low-cristobalite SiO<sub>2</sub>(101) (single-silanol coverage: 4.9 nm⁻²), band of the bend of OH bonded to Si (mixed with the Si-O stretch of OH bonded to Si; motion of the slab's own bonds; the 3rd highest in wavenumber of 3 such; 2 modes per cell) at the reacting site before the step Hf-O-H* + HfCl4 → Hf-O-HfCl3* + HCl (earlier: HfCl4 binds at O-H and loses Cl as HCl, then H2O replaces the grafted group's Cl with OH, releasing HCl (three times)), supercell cross-section 1.6 nm²
functional: r2SCAN+rVV10
remark: such values missed their lab check in r2SCAN+rVV10
lower end of the band's harmonic frequency range: 876 cm^-1
upper end of the band's harmonic frequency range: 903 cm^-1
harmonic vibrational wavenumber for light polarised along the surface normal: 903 cm^-1
harmonic IR band position for light polarized parallel to the surface: 879 cm^-1

am-HfO<sub>2</sub> with a surface F concentration of 6.7 at./nm², surface Hf atom (bonded to 5 O and F, and to F of the adsorbate; 3.1 Å below the adsorbate-free surface's top heavy atom) beside intact adsorbed BF3, surface coverage 0.84 nm⁻²
functional: HSE06 ΔSCF on r2SCAN+rVV10 geometries
remark: its lab check passed, but had no case like this; one small patch, and a learned potential made the glass; the surface is metastable, as it has a lower form; its calibration, in a metal, may not carry over; less sure for a transition metal in a compound
Hf 4f7/2 core ionization energy (relative to the vacuum level of the surface with no adsorbate, calibrated using one experimental peak): 22.83 eV